formula	symmetry	case	functional	remark	Ta-rich equilibrium activation enthalpy of diffusion via V_Ta, with its most stable site as the zero of energy [eV]	equilibrium activation energy Q for diffusion via Ta vacancies in the N-rich limit, measured from its lowest-energy site [eV]
tantalum nitride	P-62m, #189	W impurity, element-rich limits at μ<sub>i</sub> = μ<sub>i</sub>(pure element) or where a vacancy formation energy reaches zero, other compounds neglected	optB86b-vdW on r2SCAN geometries	the same calculation in r2SCAN missed its lab check; may not be converged with the cell's size; this route is in doubt	6.75	4.07